DFT results

ordered In₀.₅Al₀.₅Sn in P4/mmm, no. 123 by HSE06 hybrid DFT -> density of states N(E) averaged over approximately EF ± 0.2 eV 0.421 states/eV per atom, mean Fermi speed 11.77 10⁵ m/s
LuAg2GaS4 in I-4 by r2SCAN meta-GGA -> calculated minimum direct energy gap 2.187 eV